tetragonal Sr2PdGa10 in No. 139, (101) slab, 8.6-Å-thick slab by HSE06 → electronic DOS in a window of about ±0.2 eV centered on the Fermi energy 0.347 states/eV per atom
HfO2 in Pca21, (110) surface, 7.2 Å film by r2SCAN → electron affinity (EA) 1.6 eV [experiment: HfO2 (phase not stated): electron affinity 2.5 eV]
hexagonal LaNi3Zn2 in No. 191, neutral vacant lanthanum site, 36-atom supercell, elemental reference states by HSE06 (remark: doubtful: it includes the strain energy of another functional's geometry) → defect formation enthalpy ΔHf 1.1 eV
cubic BaB6 in No. 221, (110) slab, 6.0-Å-thick slab by vdW-DF3-opt1 (remark: doubtful) → WF 4.6 eV [experiment: BaB6 (Pm-3m): work function 3.45 eV (Richardson constant 16 A/cm2K2)]